LiAg3Sr4As4 (space group I-42m, No. 121) / SOGGA / transverse sound velocity vt of the polycrystalline aggregate 2.340 km s⁻¹ / Debye characteristic temperature from elastic data 271.0 K